First-principles data

| crystal | space group | method | remark | result |
|---|---|---|---|---|
| trigonal zirconium tungsten niobium carbide ZrWNbC3 | P3m1 | HSE06 | doubtful: it includes the strain energy of another functional's geometry | formation energy per atom -0.52 eV atom⁻¹ |
| tetragonal lanthanum rhodium gallium germanide La2RhGa4Ge2 | I4/mmm | MACE-MPA-0 (machine-learned potential) | - | incompressibility 71 GPa |
| rhombohedral bismuth telluride Bi10Te3 | R-3m | rev-vdW-DF2 | - | electronic density of states near the Fermi level (within about 0.4 eV) 0.199 states/eV per atom |
| monoclinic thallium gallium chloride TlGaCl6 | C2 | HSE06+D3 | - | calculated electronic band gap 3.70 eV |